DFT results

Compound & Symmetry & Case & Theory & Result \\
\hline
BaTi(BO3)2 & R-3m & - & r2SCAN+rVV10 & calculated band gap 2.63 eV \\
Pd4P & Pm & (001) surface & r2SCAN meta-GGA & surface energy 1.39 J/m2 \\
trigonal IrInFeS$_5$ & P3m1, #156 & - & r2SCAN+rVV10 & volume 19.0 Å³/atom \\
orthorhombic AlMn$_4$Ti$_3$H & Pmmm, #47 & - & r2SCAN meta-GGA & volume 13.4 Å³/atom \\
Mg3Cd2O5 & P21/m & - & r2SCAN meta-GGA & energy of formation -2.21 eV/atom \\
rhombohedral CoNi$_3$O$_4$ (01$\bar{1}$8) & R$\bar{3}$m, #166 & - & r2SCAN meta-GGA & surface energy 1.09 J/m2 \\
RhHfO5B & P-1, no. 2 & - & r2SCAN meta-GGA & density 7.67 g/cm³; energy above competing phases 135 meV/atom; cohesive energy 6.41 eV/atom \\
orthorhombic NiVSi$_2$ & Cmmm, #65 & - & r2SCAN meta-GGA & net moment 0.00 μB/atom \\
Bi2PdHfO6 & P21/c & - & r2SCAN meta-GGA & calculated band gap 1.20 eV \\
monoclinic AgLi$_2$SiO$_4$ & Pc, #7 & - & r2SCAN meta-GGA & shear modulus 32 GPa; Young's modulus 83 GPa \\
anti-Th3P4-type La$_4$Sb$_3$ & - & - & r2SCAN+rVV10 & net moment 0.00 μB/atom \\
trigonal MnSr$_3$Ge$_4$As$_2$ & P$\bar{3}$m1, #164 & - & r2SCAN meta-GGA & volume 26.3 Å³/atom \\